DFT results

amorphous InGaZnO4 with 6.9 OH per nm², surface Ga atom (bonded to 3 O, and to C of the adsorbate; 1.1 Å below the adsorbate-free surface's top heavy atom) beside intact adsorbed C2H4, coverage 0.86 per nm²
functional: r²SCAN ΔSCF on r²SCAN+rVV10 geometries
remark: its lab check passed, but had no case like this; one small patch, and a learned potential made the glass; the surface is metastable, as it has a lower form; its calibration, in a metal, may not carry over; a bond of the surface opens
Ga 2p3/2 binding energy (referenced to the vacuum level of the adsorbate-free surface, calibrated to one measured line): 1121.77 eV

clean β-Ga$_2$O$_3$(010) surface, surface Ga atom (bonded to 3 O, and to Cl of the adsorbate; 0.1 Å above the adsorbate-free surface's top heavy atom; one of 2 alike) beside the adsorbed product of the step HfCl4 → HfCl3* + Cl*, areal coverage of 0.73 per square nanometer
functional: PBEsol ΔSCF on r²SCAN+rVV10 geometries
remark: its lab check passed, but had no case like this; the surface is metastable, as it has a lower form; its calibration, in a metal, may not carry over; the product may have lower forms
Ga 2p3/2 binding energy (referenced to the vacuum level of the adsorbate-free surface, calibrated to one measured line): 1123.07 eV

clean GaN(10-10) surface, surface Ga atom (bonded to 3 N, and to O of the adsorbate; 0.1 Å above the adsorbate-free surface's top heavy atom) beside reacted EtOH (split into C2H5O (on Ga) and H (on N)), areal coverage of 1.01 per square nanometer
functional: HSE06 ΔSCF on r²SCAN+rVV10 geometries
remark: its lab check passed, but had no case like this; its calibration, in a metal, may not carry over; other products may be lower
Ga 2p3/2 binding energy (referenced to the vacuum level of the adsorbate-free surface, calibrated to one measured line): 1121.73 eV